| compound | space group | case | functional | remark | integrated p spin density inside the atomic PAW sphere [electrons] |
|---|---|---|---|---|---|
| α-quartz SiO2 | P3221 | C on O's site next to P on Si's site, charge 0, spin 1/2, about C1 symmetry, nucleus: O with 1 P at 1.57 Å and 1 Si at 1.64 Å, 2.65 Å from the atom with the most spin | HSE06 | - | 0.026 |
| m-HfO2 | - | Al_Hf defect, charge +1, spin 1, about C1 symmetry, nucleus: O with 1 Al at 2.10 Å and 2 Hf at 2.25 to 2.36 Å, with the most spin | HSE06 | a lower, rearranged state exists | 0.717 |